According to r²SCAN, a Zn atom (bonded to 3 O; 3.46 Å from the defect) at an O vacancy (charge +2; the missing O was bonded to 2 Ga and 1 Zn; nearest metals Ga at 2.3 Å, Zn at 2.4 Å, Ga at 2.4 Å, Ga at 3.1 Å and In at 3.5 Å) in a-InGaZnO₄ (remark: such values missed their lab check; a learned potential made the glass) has a quadrupole coupling C_Q of ⁶⁷Zn of 50.8 MHz and a field-gradient asymmetry η of 0.24.